Compound & Space group & System & Functional & E$_{surf}$ [J m⁻²] \\
\hline
V2STe2 & P-6m2 & (11-20) surface, 3.8 Å film & PBEsol & 0.78 \\